Computed values

ωB97M-V/SMD//B3LYP-D4 predicts that the aqueous-phase reaction of Si(CH₃)₃-OCH₂CH₃ with water that breaks the Si–O bond (3 additional explicit water molecules, pure water, direct pathway without an adduct) (remark: this method missed its lab check) has an electronic energy ΔE of the prereaction complex referenced to the free reactants of -33.1 kJ/mol, an electronic energy of the transition state relative to the separated reactants (Si-O forms, Si-O breaks and 4 H transfers) of 99.1 kJ/mol and a product complex (PC) electronic energy relative to infinitely separated reactants of -33.1 kJ/mol.
LAK on r²SCAN geometries gives an O atom (neighbours Ga at 1.87 Å (which has 4 O), In at 2.02 Å (4 O), Zn at 2.17 Å (4 O); 1.84 Å from the defect) at an O vacancy (charge +2; the missing O was bonded to 1 In, 2 Ga and 1 Zn; nearest metals Ga at 1.9 Å, Ga at 2.0 Å, Zn at 2.1 Å, In at 2.5 Å and Zn at 3.7 Å) in reduced-density amorphous InGaZnO₄ (ρ = 5.24 g cm⁻³) (remark: such values missed their lab check; a learned potential made the glass; includes a lasting rearrangement of the glass; the sign means little, as η is near 1) an electric quadrupole coupling constant C_Q of the O-17 nucleus of 5.34 MHz and an EFG tensor asymmetry of 0.92.